Ag9Ga2Sn16 (Cm), far pair / DFT (PBEsol) (remark: doubtful) / energy change ΔE on forming the pair from isolated defects: -0.041 eV
Ag₆Pt₇ (R3̄m, No. 166) / EAM (force field) / lowest optical-branch frequency at the BZ center (negative for an imaginary mode): 36.14 cm-1
LaCoBC (P4/nmm), (100) surface, 9.3 Å film / DFT (PBEsol) / average nearest-neighbor distance: 1.890 Å / film thickness measured between the outermost atomic centers: 7.444 Å / minimum nearest-neighbour distance: 1.452 Å
NiPd₃Se₄ (P4₂/m, No. 84), chromium at the palladium position (site 1 of 2), substitution level 1/12 / DFT (PBEsol) / M_tot per cell: 3.982 μB / highest spin magnetic moment among all atomic sites: 3.365 μB
silver gallium ditelluride (AgGaTe₂) (I4̄2d, No. 122), titanium at the silver position, substitution level 1/8 / DFT (PBEsol) (remark: doubtful: the moment doesn't fit the electron count, so bands are partly filled on this k-mesh) / M_tot per cell: 2.777 μB / highest spin magnetic moment among all atomic sites: 1.482 μB
Au₂CuZn₄ (R3̄m, No. 166), (0001) face, slab thickness = 13.6 Å / OFR2 (remark: doubtful: it includes the strain energy of another functional's geometry) / surface formation energy: 0.89 J m-2
Zr4Pt4SnGeSi2 (Pm) / hybrid DFT (HSE06) / mean atomic volume: 19.6 A^3/atom
ordered Sn₀.₄Ge₀.₆Se₀.₄Te₀.₆ (R3m, No. 160) / DFT (r2SCAN) / direction-averaged hole mass mh (harmonic mean): 0.344 m_e